Simulation summary

The reaction Hf(NO3)4 → HfN4O12* (with its ring open) at a full inhibitor layer of acetylacetone (enol) (bound by Hacac → C5H7O2* + ½ H2; 2.7 per nm²), less one molecule per cell, on bare Cu(111) slab (10 Pa gas pressure, 1.48 nm² cell) was studied in transition-state theory on rev-vdW-DF2//r2SCAN+rVV10 (remark: not checked against measurements; an upper limit; with estimated vibrations), where its log10 γ (γ = reaction probability per collision) at 250 °C equals 0.0.
Within transition-state theory with Eckart tunneling on ωB97M-V//ωB97X-D3(BJ), the gas-phase reaction Si(CH3)2(N(CH3)2)2 + Si(OH)(OSiH3)3 → Si(OH)(CH3)2(N(CH3)2) + Si(OSiH3)3(N(CH3)2) (second reactant: a molecular model of a lone silanol; surface modeled: silica) (remark: not checked against measurements) is found to have a log10 P_rxn (per collision, T = 100 °C, high-pressure limit) of -20.4, a log10 P_rxn (per collision, T = 200 °C, high-pressure limit) of -18.2, a log10 P_rxn (per collision, T = 300 °C, high-pressure limit) of -16.7 and a log10 P_rxn (per collision, T = 400 °C, high-pressure limit) of -15.6.
Within transition-state theory with Eckart tunneling on ωB97M-V//ωB97X-D3(BJ), gas-phase ligand exchange between Ga(C2H5)3 and Si2H6 to form GaH(C2H5)2 and CH3CH2SiH2SiH3 (remark: not checked against measurements) is found to have a log10 P_rxn (per collision, T = 100 °C, high-pressure limit) of -21.0, a log10 P_rxn (per collision, T = 200 °C, high-pressure limit) of -17.8, a log10 P_rxn (per collision, T = 300 °C, high-pressure limit) of -15.7 and a log10 P_rxn (per collision, T = 400 °C, high-pressure limit) of -14.2.
Within transition-state theory on optB88-vdW//r2SCAN+rVV10, the reaction OH* + Hthd → thd* + H2O (Hthd = 2,2,6,6-tetramethyl-3,5-heptanedione (enol)) on amorphous HfO2 with 6.7 OH per nm² (2.39 nm² cell, gas at 10 Pa) (remark: r2SCAN+rVV10 missed its lab check on sticking probabilities; no saddle was found; one patch of a glass that a learned potential made; with estimated vibrations) is found to have a log10 γ (γ = reaction probability per collision) at 250 °C of 0.0.
Within transition-state theory on r2SCAN+rVV10, the reaction Mo(PhEt)2 → C16H19Mo* + H* (by C-H scission; Mo(PhEt)2 = bis(ethylbenzene)molybdenum) at a full inhibitor layer of butanethiol (bound by BuSH → C4H9* + S* + ½ H2; 2.7 per nm²) on bare W(110) slab (10 Pa gas pressure, 1.48 nm² cell) (remark: not checked against measurements; a structure isn't fully relaxed; an unconfirmed saddle; the inhibitors move aside, over an unknown barrier; with estimated vibrations) is found to have a log10 γ (γ = reaction probability per collision) at 250 °C of -10.2.
Within transition-state theory with Eckart tunneling on ωB97M-V//ωB97X-D3(BJ), the abstraction RhCl3(g) + SiH3(g) → RhCl2(g) + SiH3Cl(g) (remark: not checked against measurements; in ωB97M-V at 300 °C it's limited by collisions, so only an upper bound; a ground state's spin is unsure; needs a change of spin, so may be far slower; overstated, as the saddle lies below the reactants) is found to have a log10 of the reaction probability per collision (100 °C, doublet path, high-pressure limit) of 0.0, a log10 of the reaction probability per collision (200 °C, doublet path, high-pressure limit) of 0.0, a log10 of the reaction probability per collision (300 °C, doublet path, high-pressure limit) of 0.0 and a log10 of the reaction probability per collision (400 °C, doublet path, high-pressure limit) of 0.0.
Within transition-state theory on HSE06-D3(BJ)//r2SCAN+rVV10, the reaction O-H* + Mo(NtBu)2(NMe2)2 → O-Mo(NtBu)2(NMe2)* + HNMe2 (Mo(NtBu)2(NMe2)2 = bis(tert-butylimido)bis(dimethylamido)molybdenum) on amorphous SiO2 film surface with an areal OH density of 4.1/nm² (10 Pa gas pressure, 1.45 nm² cell) (remark: r2SCAN+rVV10 missed its lab check on sticking probabilities; an upper limit; no saddle was found; one patch of a glass that a learned potential made; the slab has a lower form) is found to have a log10 γ (γ = reaction probability per collision) at 250 °C of 0.0.
the gas-phase abstraction Zn(CH3)2 + OH → Zn(CH2)(CH3) + H2O was studied in transition-state theory with Eckart tunneling on ωB97M-V//ωB97X-D3(BJ) (remark: overstated, as the saddle lies below the reactants), where its log10 P_rxn (per collision, T = 100 °C, high-pressure limit) equals -1.1, its log10 P_rxn (per collision, T = 200 °C, high-pressure limit) equals -1.4, its log10 P_rxn (per collision, T = 300 °C, high-pressure limit) equals -1.6 and its log10 P_rxn (per collision, T = 400 °C, high-pressure limit) equals -1.7.
Within transition-state theory with Eckart tunneling on ωB97M-V//ωB97X-D3(BJ), the formation of CuOCl and N2 from CuCl and N2O by gas-phase O-atom transfer (remark: this method missed its lab check on rates; spin-contaminated; needs a change of spin, so may be far slower) is found to have a high-pressure-limit log₁₀(reaction efficiency per collision) on the singlet PES at 100 °C of -16.0, a high-pressure-limit log₁₀(reaction efficiency per collision) on the singlet PES at 200 °C of -13.2, a high-pressure-limit log₁₀(reaction efficiency per collision) on the singlet PES at 300 °C of -11.4 and a high-pressure-limit log₁₀(reaction efficiency per collision) on the singlet PES at 400 °C of -10.0.
the gas-phase protolysis SiH2Cl2 + CH3OH → SiH2ClOCH3 + HCl was studied in transition-state theory with Eckart tunneling on ωB97M-V//ωB97X-D3(BJ) (remark: this method missed its lab check on rates; part of the path wasn't followed, so the barrier may be higher), where its log10 P_rxn (per collision, T = 100 °C, high-pressure limit) equals -10.4, its log10 P_rxn (per collision, T = 200 °C, high-pressure limit) equals -9.2, its log10 P_rxn (per collision, T = 300 °C, high-pressure limit) equals -8.5 and its log10 P_rxn (per collision, T = 400 °C, high-pressure limit) equals -7.9.
Within transition-state theory on optB88-vdW//r2SCAN+rVV10, the reaction CF3C2H4SH → C3H4F3S* + H* (by S-H scission) on bare Ru(0001) slab (10 Pa gas pressure, 1.01 nm² cell) (remark: r2SCAN+rVV10 missed its lab check on sticking probabilities; an upper limit; no saddle was found) is found to have a log10 γ (γ = reaction probability per collision) at 250 °C of 0.0.
the gas-phase reaction MoO2Br2 + Si(NH2)(OSiH3)3 → MoO(NHSi(OSiH3)3)(OH)Br2 (second reactant: a molecular model of an amino group on oxide; surface modeled: silicon oxynitride) was studied in transition-state theory with Eckart tunneling on ωB97M-V//ωB97X-D3(BJ) (remark: not checked against measurements; another of the model's groups binds in the highest saddle, which may lie too low), where its log10 P_rxn (per collision, T = 100 °C, high-pressure limit) equals -19.9, its log10 P_rxn (per collision, T = 200 °C, high-pressure limit) equals -17.6, its log10 P_rxn (per collision, T = 300 °C, high-pressure limit) equals -16.0 and its log10 P_rxn (per collision, T = 400 °C, high-pressure limit) equals -14.8.